DFT (LDA) run on full-Heusler LiPd2Ge, Al substituting for Ge (AlGe), 25% Al substitution finished: average DOS within approximately ±0.4 eV of the Fermi level = 0.430 states/eV per atom
GFN1-xTB (tight binding) run on TiMoS4 (titanium molybdenum sulfide) in P-6m2, N substituting for S (NS) (next to 3 Ti), 1 out of 16 (remark: doubtful: it relaxed to a cell whose proportions differ from the given one's by over 8%) finished: average DOS within approximately ±0.4 eV of the Fermi level = 0.330 states/eV per atom
DFT-PBEsol run on Ta2Mo intermetallic in Fmmm finished: average DOS within approximately ±0.4 eV of the Fermi level = 0.871 states/eV per atom
DFT-PBEsol run on ordered PtSi0.25Ge0.75 in Pm, Ag substituting for Pt (AgPt) (site 3 of 4), 25% Ag substitution finished: average DOS within approximately ±0.4 eV of the Fermi level = 0.325 states/eV per atom